Within PET-OMat-S (machine-learned potential), rhombohedral La1 S1 Te1 Tl1 (space group R3m) is found to have a volume of 34.2 Å³ per atom. YPb2BiO6 (space group C2/m) was studied in DFT-PBEsol, where its shear modulus (Hill average) equals 51.38 GPa, its Young's modulus (Hill average) equals 135.1 GPa, its Poisson's ratio (Hill average) equals 0.314, its longitudinal speed of sound in a polycrystal equals 4.607 km/s and its transverse speed of sound in a polycrystal equals 2.398 km/s.